Computed values

According to DFT-r2SCAN, a (11-20) slab of delafossite copper(I) gallium oxide (space group R-3m, #166) (CuGaO2 termination above CuGaO2) has a change in distance of the outermost Cu atoms from the slab midplane on relaxation of -0.09 Å, a change in distance of the outermost Ga atoms from the slab midplane on relaxation of -0.19 Å and a change in distance of the outermost O atoms from the slab midplane on relaxation of 0.03 Å.
According to DFT-r2SCAN, a (100) slab of ramsdellite titanium(IV) oxide (O termination above Ti) has a change in distance of the outermost O atoms from the slab midplane on relaxation of -0.01 Å.
At the DFT-r2SCAN level, a (100) slab of orthorhombic calcium scandium oxide (CaSc2O4) (space group Pnma, #62) (Ca termination above O) shows a change in distance of the outermost Ca atoms from the slab midplane on relaxation of -0.29 Å.
At the DFT-r2SCAN level, a (001) slab of orthorhombic Gd2WO6 (space group P212121, #19) (O termination above O, O and W) shows a change in distance of the outermost O atoms from the slab midplane on relaxation of 0.44 Å.
According to DFT-r2SCAN, a (201) slab of post-titanite CaGe2O5 (O termination above CaGe2O2) has a change in distance of the outermost O atoms from the slab midplane on relaxation of 0.18 Å.
At the DFT-r2SCAN level, the (010) surface of MgNb2O4 (space group Pbcm) (ending in half a plane of Mg over 2 O) shows a change in distance of the outermost Mg atoms from the slab midplane on relaxation of -0.29 Å.
According to DFT-r2SCAN, the (110) surface of Ni4N (space group Pm-3m) (ending in half a plane of Ni over Ni2N) has a change in distance of the outermost Ni atoms from the slab midplane on relaxation of -0.19 Å.
At the DFT-r2SCAN level, a (110) slab of orthorhombic BaNi2Ge2 (space group Pnma, #62) (Ge termination above Ba) shows a change in distance of the outermost Ge atoms from the slab midplane on relaxation of -0.13 Å.
At the DFT-r2SCAN level, a (103) slab of tetragonal Mn2CoAl3 (space group P4/mmm, #123) (MnAl termination above CoAl) shows a change in distance of the outermost Mn atoms from the slab midplane on relaxation of -0.01 Å and a change in distance of the outermost Al atoms from the slab midplane on relaxation of 0.14 Å.
According to DFT-r2SCAN, a (100) slab of danburite (CaSi2B2O8) (O termination above 2 B, 2 O and 2 O) has a change in distance of the outermost O atoms from the slab midplane on relaxation of -0.14 Å.
At the r2SCAN+U level, a (100) slab of monoclinic BaVAs2O8 (space group P21/c, #14) (O termination above O, O and BaAs) shows a change in distance of the outermost O atoms from the slab midplane on relaxation of 0.06 Å.
At the r2SCAN+U level, the (001) surface of BaFeSi4O10 (space group P21212) (ending in Ba over 2 O) shows a change in distance of the outermost Ba atoms from the slab midplane on relaxation of -0.46 Å.
At the DFT-r2SCAN level, the (110) surface of PdGa (space group P213) (ending in Ga over PdGa) shows a change in distance of the outermost Ga atoms from the slab midplane on relaxation of -0.08 Å.
According to r2SCAN+rVV10, a (310) slab of tetragonal ordered SrTe0.2Se0.8 (space group I4/m, #87) (Sr termination above Sr3TeSe4) has a change in distance of the outermost Sr atoms from the slab midplane on relaxation of -0.07 Å.
At the DFT-r2SCAN level, a (20-1) slab of monoclinic Ba2SrIrO6 (space group C2/m, #12) (half a layer of Sr termination above BaO2) shows a change in distance of the outermost Sr atoms from the slab midplane on relaxation of -0.09 Å.
According to DFT-r2SCAN, a (001) slab of tetragonal pentaniobium trisilicide (Nb5Si3) (space group I4/mcm, #140) (half a layer of Si termination above 2 Nb) has a change in distance of the outermost Si atoms from the slab midplane on relaxation of -0.26 Å.